Simulation summary

| Formula | Symmetry | System | Method | Remark | Result |
|---|---|---|---|---|---|
| Ba4PtPdBr2 | P2/m | neutral Ba vacancy (next to 3 Br, 1 Pd and 2 Pt), 32-atom cell, from the pure elements | HSE | doubtful: it includes the strain energy of another functional's geometry | E_form 2.10 eV |
| rhombohedral MoW₂Ta₂ (112̄0) | #166 | 9.0 Å thick film | HSE | - | N(E) within ~0.2 eV of EF 0.540 states/eV per atom |
| hexagonal Mn₃Ta₂Ge | #194 | - | GGA-PBEsol | - | N(E) within ~0.4 eV of EF 0.980 states/eV per atom; spin polarization ratio near the Fermi energy 49.10 %; maximum atom-resolved spin moment 1.073 μB |
| tetragonal RuThSi₃ (100) | #107 | 4.2 Å thick film | HSE | - | N(E) within ~0.2 eV of EF 0.442 states/eV per atom |
| monoclinic Au₃CuRb₄O₈ | #8 | - | HSE | - | ρ_calc 5.399 g/cc; avg. NN distance rNN 2.145 angstrom; unit-cell parameter a 9.647 angstrom; b-axis length 11.74 angstrom; unit-cell edge length c 6.564 angstrom; ∠(a, c) of the conventional cell 111.6 ° |
| SnGe7 | P-4m2 | neutral Ge vacancy (site 3 of 4), 32-atom cell, Ge-rich | LDA | doubtful: it includes the strain energy of another functional's geometry | E_form 2.67 eV |
| hexagonal Mn₃Ti₂Si | #194 | neutral Mn vacancy (VMn), supercell of 36 atoms | r²SCAN | - | average outward breathing displacement of the defect's nearest neighbours -0.009 angstrom; max. displacement of host atoms 0.096 angstrom |
| Zr2TiS6 | P-3m1 | neutral S vacancy (site 2 of 3), 36-atom cell | r2SCAN+D3(BJ) | doubtful: the moment doesn't fit the electron count, so bands are partly filled on this k-mesh | theoretical E_LUMO − E_HOMO 0.000 eV |